At the PET-OMat-S (machine-learned potential) level, Ta₅Nb₅Ge₆ [Cm] shows a formation energy per atom of -0.41 eV/atom.
At the PW91 level, GaAlN₂ [P3m1] (P3m1 order with 33% unlike pairs) shows a calculated band gap Eg of 2.57 eV.